Simulation summary

Task: estimate the DFT-PBEsol result for intermetallic Hf5MnCo4 (P4/mmm).
Answer: net spin moment 0.19 μ_B/atom

Task: estimate the HSE06+D3(BJ) result for FeTaTe3 (iron tantalum telluride) (P2_1/m) (↑↓↑↓ spin stacking of (010) planes).
Answer: net spin moment 0.00 μ_B/atom

Q: What does DFT-PBEsol give for intermetallic Co2Cu (P-3m1)?
A: The net spin moment is 1.05 μ_B/atom.

Q: What does DFT-r2SCAN give for GaZnPdIr2FeTi2 (I2_12_12_1) (+2.4% [100] uniaxial strain, lateral dimensions fixed)?
A: The net spin moment is 0.07 μ_B/atom.

Task: estimate the TASK result for BiGa2FeO6 (bismuth gallium iron oxide) (R3) (lattice fixed to that of BiIn2FeO6).
Answer: net spin moment 0.50 μ_B/atom

Task: estimate the EV93 result for La3TiAl2O9 (P-3m1).
Answer: net spin moment 0.07 μ_B/atom

Q: What does OFR2 give for Ta4WCrZr2C8 (P-1)?
A: The net spin moment is 0.12 μ_B/atom.

Q: What does HSEsol give for intermetallic Ti2Mo5Co (Pmmm)?
A: The net spin moment is 0.15 μ_B/atom.

Q: What does DFT-PBEsol give for CrTi2HfN4 (Cmmm) (+0.5% uniaxial strain along [010])?
A: The net spin moment is 0.12 μ_B/atom.

Q: What does DFT-HSE06 give for intermetallic Ru4Ag2CuNi5 (Cm) (Cm atomic arrangement with 33% mixed pairs)?
A: The net spin moment is 1.08 μ_B/atom.

Q: What does DFT (LDA) give for Mn2Rh3Sb (manganese rhodium antimonide) (P-3m1)?
A: The net spin moment is 1.54 μ_B/atom.

Task: estimate the LAK result for PbMoF6 (lead molybdenum fluoride) (P312) (+3% axial strain in the [0001] direction).
Answer: net spin moment 0.25 μ_B/atom

Task: estimate the DFT-PBEsol result for MgMn3SeTe3 (Amm2) (on the lattice of MgZn3SeTe3).
Answer: net spin moment 1.85 μ_B/atom

Q: What does DFT-PBEsol give for YNi2TaO6 (R3) (on the lattice of ScNi2TaO6)?
A: The net spin moment is 0.00 μ_B/atom.

Q: What does SCAN give for VSn2S3Te3 (P3m1)?
A: The net spin moment is 0.15 μ_B/atom.

Q: What does SCAN give for Mn3PtNi2 (Cmmm) (remark: not the ground state)?
A: The net spin moment is 2.27 μ_B/atom.

Task: estimate the DFT-HSE06 result for intermetallic FePd3Pt5 (Imm2) (ferromagnetic).
Answer: net spin moment 0.81 μ_B/atom

Q: What does DFT-PBEsol give for intermetallic Mn2AgAl3 (P4/mmm) (-4.5% [001] uniaxial strain, lateral dimensions fixed)?
A: The net spin moment is 0.62 μ_B/atom.

When CrAs (zincblende, F-43m) is measured, the saturation moment per atom is 1.5 μB (film, 300 K, epitaxial on GaAs(001), field in plane, SQUID magnetometry).
Task: estimate the WC result for CrAs (chromium arsenide) (I4_1md) (lattice fixed to that of VAs).
Answer: net spin moment 0.56 μ_B/atom

Task: estimate the DFT-PBEsol result for intermetallic PuSn3 (Pm-3m) (remark: not the ground state).
Answer: net spin moment 1.37 μ_B/atom

Task: estimate the DFT-PBEsol result for BaMoV2O8 (barium molybdenum vanadium oxide) (P-3m1).
Answer: net spin moment 0.14 μ_B/atom

Q: What does B1WC give for Li3CeSb2 (lithium cerium antimonide) (P-3m1) (+2.4% shear deformation between [11-20] and [1-100])?
A: The net spin moment is 0.17 μ_B/atom.

Task: estimate the r²SCAN+SOC result for InTiTe2 (indium titanium telluride) (P4/mmm).
Answer: net spin moment 0.51 μ_B/atom

Task: estimate the DFT-HSE06 result for intermetallic Co3PdPt2 (Amm2).
Answer: net spin moment 1.25 μ_B/atom

Q: What does DFT-PBEsol give for Sc4TiCd5 (P4/mmm) (-0.5% biaxial strain in the (110) plane)?
A: The net spin moment is 0.07 μ_B/atom.

Q: What does DFT-HSE06 give for intermetallic Y3Co3In (Cmcm) (remark: doubtful: it relaxed to a cell whose proportions differ from the given one's by over 8%)?
A: The net spin moment is 0.56 μ_B/atom.

Q: What does rMS-RPBEl give for intermetallic Mn2PtPdNi4 (Pmm2)?
A: The net spin moment is 1.33 μ_B/atom.

Task: estimate the PBEsol+SOC result for HoPo (I4/mmm).
Answer: net spin moment 0.00 μ_B/atom

Task: estimate the DFT (LDA) result for CsScMnCl6 (P312).
Answer: net spin moment 0.56 μ_B/atom

Task: estimate the DFT (LDA) result for intermetallic CoPd5 (R32).
Answer: net spin moment 0.62 μ_B/atom

Q: What does DFT-r2SCAN give for intermetallic FeNiPt6 (I4/mmm)?
A: The net spin moment is 0.81 μ_B/atom.

Task: estimate the DFT-PBEsol result for intermetallic Rh2Ni3 (Immm) ((001) biaxial strain, ε = -1.5%) (remark: doubtful).
Answer: net spin moment 0.23 μ_B/atom